Computed values

At the HSE06 ΔSCF on r²SCAN geometries level, a Zn atom (neighbours O at 1.95, 1.95 and 2.02 Å; H at 1.68 Å; nearest metal Zn at 3.02 Å; 1.68 Å from the defect) at an O vacancy holding two H (charge 0; as two H on metals; the missing O was bonded to 2 In and 2 Zn; nearest metals Zn at 1.9 Å, In at 2.2 Å, In at 2.5 Å, Zn at 2.7 Å and Zn at 3.6 Å) in In-Zn-O in the amorphous phase (In:Zn at. ratio 1:5) (remark: not checked against measurements; a learned potential made the glass) shows a core-level Zn 2p binding-energy shift (relative to its element's mean in the defect-free film) of 0.10 eV.
At the LAK ΔSCF on r²SCAN geometries level, a Zn atom (neighbours O at 1.95, 1.99 and 2.07 Å; H at 1.62 Å; nearest metal Zn at 2.95 Å; 1.62 Å from the defect) at an O vacancy holding two H (charge 0; as two H on metals; the missing O was bonded to 2 In and 2 Zn; nearest metals Zn at 1.9 Å, In at 2.4 Å, Zn at 2.6 Å, In at 2.8 Å and Zn at 3.0 Å) in In-Zn-O in the amorphous phase (In:Zn at. ratio 1:2) (remark: not checked against measurements; a learned potential made the glass) shows a core-level Zn 2p binding-energy shift (relative to its element's mean in the defect-free film) of 0.15 eV.